Crystal  Symmetry  Theory  Reflectivity for light of wavelength 450 nm [%]  Reflectivity for light of wavelength 550 nm [%]  Reflectivity for light of wavelength 633 nm [%]  Reflectivity for light of wavelength 650 nm [%]
La3 Pd2 Si4 Zn2  Immm, No. 71  r²SCAN  50  50  45  45